DFT results

crystal, symmetry, functional, result
Ir3K2O9, I23, r2SCAN, "number of 3p electrons per potassium atom in filled states 6.0; potassium 3p band centre (filled states only, Fermi level at zero) -12.54 eV; number of 5d electrons per iridium atom in filled states 6.3; iridium 5d band centre (filled states only, Fermi level at zero) -4.55 eV; number of 2p electrons per oxygen atom in filled states 4.8; oxygen 2p band centre (filled states only, Fermi level at zero) -3.92 eV"
RuNaCsCl6, C2, r²SCAN+rVV10, number of 5p electrons per cesium atom in filled states 6.0; Cs 5p-band center vs. VBM (occupied states) -7.28 eV; number of 4d electrons per ruthenium atom in filled states 6.2; Ru 4d-band center vs. VBM (occupied states) -3.44 eV; number of 3p electrons per chlorine atom in filled states 5.5; Cl 3p-band center vs. VBM (occupied states) -2.59 eV
ZnPdMg, Cmcm, r2SCAN, "number of 4d electrons per palladium atom in filled states 9.6; palladium 4d band centre (filled states only, Fermi level at zero) -3.34 eV; number of 3d electrons per zinc atom in filled states 10; zinc 3d band centre (filled states only, Fermi level at zero) -7.61 eV"
YScSn, P4/nmm, r2SCAN, "number of 5p electrons per tin atom in filled states 3.4; tin 5p band centre (filled states only, Fermi level at zero) -2.14 eV"
GaCu2BS4, I-4, r2SCAN, number of 3p electrons per sulfur atom in filled states 4.6; S 3p-band center vs. VBM (occupied states) -4.51 eV
Ru3IrO8, Immm, r2SCAN, "number of 4d electrons per ruthenium atom in filled states 6.0; ruthenium 4d band centre (filled states only, Fermi level at zero) -3.17 eV; number of 5d electrons per iridium atom in filled states 6.6; iridium 5d band centre (filled states only, Fermi level at zero) -3.74 eV; number of 2p electrons per oxygen atom in filled states 4.8; oxygen 2p band centre (filled states only, Fermi level at zero) -5.07 eV"
Ta3W2Mo3, Pmmm, r2SCAN, "number of 5d electrons per tantalum atom in filled states 3.9; tantalum 5d band centre (filled states only, Fermi level at zero) -2.24 eV; number of 5d electrons per tungsten atom in filled states 5.0; tungsten 5d band centre (filled states only, Fermi level at zero) -2.24 eV; number of 4d electrons per molybdenum atom in filled states 5.2; molybdenum 4d band centre (filled states only, Fermi level at zero) -2.29 eV"
Rb2AsH, Cmcm, r²SCAN+rVV10, number of 1s electrons per hydrogen atom in filled states 1.1; H 1s-band center vs. VBM (occupied states) -5.92 eV
RuBiSbO6, P-31c, r2SCAN, number of 6s electrons per bismuth atom in filled states 1.8; Bi 6s-band center vs. VBM (occupied states) -9.74 eV; number of 6p electrons per bismuth atom in filled states 1.2; Bi 6p-band center vs. VBM (occupied states) -5.56 eV; number of 4d electrons per ruthenium atom in filled states 5.9; Ru 4d-band center vs. VBM (occupied states) -3.84 eV
PuRb2Cs3O6, C2/m, r²SCAN+U, number of 5p electrons per cesium atom in filled states 5.9; Cs 5p-band center vs. VBM (occupied states) -7.85 eV; number of 4p electrons per rubidium atom in filled states 6.0; Rb 4p-band center vs. VBM (occupied states) -9.74 eV; number of 6d electrons per plutonium atom in filled states 1.7; Pu 6d-band center vs. VBM (occupied states) -2.43 eV
C14H14MnN10, P-1, r²SCAN+rVV10, number of 3d electrons per manganese atom in filled states 5.2; Mn 3d-band center vs. VBM (occupied states) -2.08 eV; number of 2p electrons per carbon atom in filled states 2.6; C 2p-band center vs. VBM (occupied states) -5.98 eV; number of 2p electrons per nitrogen atom in filled states 3.3; N 2p-band center vs. VBM (occupied states) -5.34 eV
MnBi2Se4, Fd-3m, r²SCAN+rVV10, number of 6s electrons per bismuth atom in filled states 2.0; Bi 6s-band center vs. VBM (occupied states) -10.05 eV; number of 6p electrons per bismuth atom in filled states 2.3; number of 3d electrons per manganese atom in filled states 5.3; Mn 3d-band center vs. VBM (occupied states) -2.76 eV; number of 4p electrons per selenium atom in filled states 4.7
Ga2Ru2V3, R-3m, r2SCAN, "number of 3d electrons per vanadium atom in filled states 3.9; vanadium 3d band centre (filled states only, Fermi level at zero) -2.08 eV; number of 4d electrons per ruthenium atom in filled states 7.4; ruthenium 4d band centre (filled states only, Fermi level at zero) -3.11 eV; number of 4s electrons per gallium atom in filled states 1.1; gallium 4s band centre (filled states only, Fermi level at zero) -7.77 eV"
hR24-WB3, R-3m, r2SCAN, "number of 5d electrons per tungsten atom in filled states 4.7; tungsten 5d band centre (filled states only, Fermi level at zero) -4.67 eV; number of 2p electrons per boron atom in filled states 2.5; boron 2p band centre (filled states only, Fermi level at zero) -5.55 eV"
SnPb3I2Br6, C2/m, r²SCAN+rVV10, number of 5p electrons per iodine atom in filled states 5.3; I 5p-band center vs. VBM (occupied states) -1.58 eV; number of 4p electrons per bromine atom in filled states 5.4; Br 4p-band center vs. VBM (occupied states) -2.20 eV
Cu2CeBa2Te5, C2/m, r²SCAN+rVV10, "number of 5p electrons per barium atom in filled states 6.0; barium 5p band centre (filled states only, Fermi level at zero) -13.28 eV; number of 5d electrons per cerium atom in filled states 2.1; number of 4f electrons per cerium atom in filled states 1.2; cerium 4f band centre (filled states only, Fermi level at zero) -0.36 eV; number of 3d electrons per copper atom in filled states 9.8"
In2Au9La, R-3m, r2SCAN, "number of 5s electrons per indium atom in filled states 1.5; indium 5s band centre (filled states only, Fermi level at zero) -4.93 eV; number of 5p electrons per indium atom in filled states 2.1; indium 5p band centre (filled states only, Fermi level at zero) -3.60 eV"
ZrScGe, I4/mmm, r2SCAN, "number of 3d electrons per scandium atom in filled states 2.0; scandium 3d band centre (filled states only, Fermi level at zero) -1.60 eV; number of 4d electrons per zirconium atom in filled states 3.0; zirconium 4d band centre (filled states only, Fermi level at zero) -1.67 eV; number of 4s electrons per germanium atom in filled states 1.4; germanium 4s band centre (filled states only, Fermi level at zero) -8.84 eV"
C12H11N3O, P21, r²SCAN+rVV10, number of 2p electrons per carbon atom in filled states 2.8; C 2p-band center vs. VBM (occupied states) -4.99 eV; number of 1s electrons per hydrogen atom in filled states 0.6; H 1s-band center vs. VBM (occupied states) -6.25 eV; number of 2p electrons per oxygen atom in filled states 4.5; O 2p-band center vs. VBM (occupied states) -3.50 eV
ZnYTlSe3, Cmcm, r²SCAN+rVV10, number of 6s electrons per thallium atom in filled states 1.9; Tl 6s-band center vs. VBM (occupied states) -4.32 eV; number of 6p electrons per thallium atom in filled states 0.9; number of 4d electrons per yttrium atom in filled states 1.9; number of 3d electrons per zinc atom in filled states 10; Zn 3d-band center vs. VBM (occupied states) -6.75 eV
KGe3SbO9, P-6c2, r2SCAN, number of 3p electrons per potassium atom in filled states 6.0; K 3p-band center vs. VBM (occupied states) -10.60 eV; number of 4s electrons per germanium atom in filled states 0.5; Ge 4s-band center vs. VBM (occupied states) -7.29 eV; number of 4p electrons per germanium atom in filled states 1.0; Ge 4p-band center vs. VBM (occupied states) -3.96 eV
Sn4Zn3BaO12, Im-3, r2SCAN, number of 5p electrons per barium atom in filled states 5.9; Ba 5p-band center vs. VBM (occupied states) -10.07 eV; number of 3d electrons per zinc atom in filled states 9.9; Zn 3d-band center vs. VBM (occupied states) -4.47 eV; number of 5s electrons per tin atom in filled states 0.6; Sn 5s-band center vs. VBM (occupied states) -6.65 eV
BaCeAs2O8, P-3, r2SCAN, number of 4s electrons per arsenic atom in filled states 0.5; As 4s-band center vs. VBM (occupied states) -7.74 eV; number of 4p electrons per arsenic atom in filled states 1.2; As 4p-band center vs. VBM (occupied states) -4.24 eV; number of 2p electrons per oxygen atom in filled states 4.9; O 2p-band center vs. VBM (occupied states) -1.98 eV
C18H38FeN14Ni, P-1, r²SCAN+rVV10, number of 3d electrons per nickel atom in filled states 8.4; Ni 3d-band center vs. VBM (occupied states) -1.65 eV; number of 3d electrons per iron atom in filled states 6.8; Fe 3d-band center vs. VBM (occupied states) -1.75 eV; number of 2p electrons per carbon atom in filled states 2.7; C 2p-band center vs. VBM (occupied states) -5.70 eV